Simulation summary

crystal; space group; system; method; Λ_median of heat-carrying phonons [nm]; median speed of heat-carrying phonons [km/s]; median relaxation time of heat-carrying phonons [ps]
ZnNi2O4; I41/a; at 600 K; r2SCAN+U; 40; 3.6; 9.3
AsNaSr; P-62m, hexagonal; at 300 K; r2SCAN+rVV10; 21; 2.3; 9.1